- orthorhombic GaLi3K2Se4 in Ibam: HSE06 net magnetic moment 0.00 μB per atom
- tetragonal Zn5Na2S6 in P-4m2: r2SCAN+rVV10 net magnetic moment 0.00 μB per atom
- triclinic Zr3GeO7 in P-1: r2SCANh net magnetic moment 0.00 μB per atom
- Cs2MgZn2Te4 in Ibam: r²SCAN net magnetic moment 0.00 μB per atom
- hexagonal Zr2HfN2S in P63/mmc: r²SCAN net magnetic moment 0.00 μB per atom
- tetragonal CALYO (CaYAlO4) in I4mm: r²SCAN net magnetic moment 0.00 μB per atom
- monoclinic Nb3Ba4F20 in Cc: r²SCAN (remark: the magnetic order is undecided) net magnetic moment 0.11 μB per atom
- trigonal SnCd12Sr5As12 in P-31m: r2SCAN+rVV10 net magnetic moment 0.00 μB per atom
- tetragonal HgFe2Mn in P4/nmm: r²SCAN net magnetic moment 2.32 μB per atom
- orthorhombic gallium(II) chloride (GaCl2) in Pnna: r2SCAN+rVV10 net magnetic moment 0.00 μB per atom
- W3Al in P4/nmm: r²SCAN net magnetic moment 0.00 μB per atom
- monoclinic Hf22UMgO24N16 in Pm: r2SCANh net magnetic moment 0.00 μB per atom
- orthorhombic Pt3Ni2Nb2Ta2 in Cmmm: r²SCAN net magnetic moment 0.00 μB per atom
- tetragonal Y12Tb3CaN16 in P4/mmm: r²SCAN (remark: 4f moments left out) net magnetic moment 0.00 μB per atom
- triclinic disodium oxalate (Na2C2O4) in P-1: r2SCAN+rVV10 net magnetic moment 0.00 μB per atom
- orthorhombic Cd3HgTe2Se2 in Pmn21: r2SCAN+rVV10 net magnetic moment 0.00 μB per atom
- tetragonal Al2OsRuSi in I4mm: r²SCAN net magnetic moment 0.00 μB per atom
- monoclinic RbGe4Nb16Te16 in Pm: r2SCAN+rVV10 net magnetic moment 0.00 μB per atom
- hexagonal Ga4Pd6La in P-6m2: r²SCAN net magnetic moment 0.00 μB per atom
- V3AsN in Cmcm: r²SCAN net magnetic moment 0.00 μB per atom
- La2Se3 in Pnma: HSE06 net magnetic moment 0.00 μB per atom
- Mg15Sn16GeBP31 in P1: r2SCANh net magnetic moment 0.00 μB per atom
- orthorhombic Ti2HfO6 in Pbcn: r2SCAN+U net magnetic moment 0.00 μB per atom
- cubic CuNi4Sc in F-43m: r²SCAN (remark: the magnetic order is undecided) net magnetic moment 0.17 μB per atom